- Mg2Sc6O [Fm-3m], nickel incorporated on the magnesium sublattice (Ni_Mg), 1 in 8: PBEsol substitution energy 0.11 eV
- CdHg4Zn2Te7 [Imm2], selenium incorporated on the tellurium sublattice (Se_Te) (site 3 of 7), 1 in 14: PBEsol substitution energy -0.23 eV